First-principles data

gaseous MoH(CO)2⁺, triplet, cation of: dicarbonylhydridomolybdenum
functional: PBE0-D3(BJ)//ωB97X-D3(BJ)
remark: the singlet is spin-contaminated, so the true gap is probably about twice this; a ground state's spin is unsure
ΔE_elec(singlet − triplet): 0.33 eV

HfO2 on InGa3Zn2O8 (both amorphous), In atom (bonded to 6 O at 2.13 to 2.19 Å; 5.0 Å into the amorphous InGa3Zn2O8 from the interface) in a stack
functional: PBEsol ΔSCF on HSE06 geometries
remark: atoms' shifts narrowly missed their lab check; one small model of the interface
In 3d BE shift (reference: mean peak position inside the amorphous InGa3Zn2O8 film): -0.02 eV
initial-state In 3d core-level shift with respect to the average line position inside the a-InGa3Zn2O8: -0.03 eV
final-state term of ΔE_B(In 3d) relative to the mean line inside the a-InGa3Zn2O8: 0.01 eV